Simulation summary

Calculations on the reaction SiH3Me → SiH2Me* + H* (SiH3Me = methylsilane) on Si0.5Ge0.5(100)-(2×1) slab with one Cl adsorbed on each atom of the surface dimers (A = 1.22 nm², P = 10 Pa) with transition-state theory on rev-vdW-DF2//r2SCAN+rVV10 (remark: this method missed its lab check on sticking probabilities; one random arrangement of the alloy; with estimated vibrations) yield a log10 k_fwd (k_fwd in s⁻¹, adsorbed reactant) at 250 °C of -5.0.
With transition-state theory on HSE06-D3(BJ)//r2SCAN+rVV10, we obtain for the reaction N-H* + Ru(PhEt)(Et-chd) → N-Ru(Et-chd)(PhEt·H)* (Ru(PhEt)(Et-chd) = (1-ethyl-1,4-cyclohexadiene)(ethylbenzene)ruthenium) at a full inhibitor layer of butanal (bound by butanal → C4H8O*; 0.9 per nm²) on amorphous Si3N4 with 4.3 NH2 and 4.3 NH per nm² (1.16 nm² cell, gas at 10 Pa) (remark: not checked against measurements; an unconfirmed saddle; its edge-sharing tetrahedra may be unusually reactive; one patch of a glass that a learned potential made; the slab has a lower form; with estimated vibrations) a log10 k_fwd (k_fwd in s⁻¹, adsorbed reactant) at 250 °C of -8.6.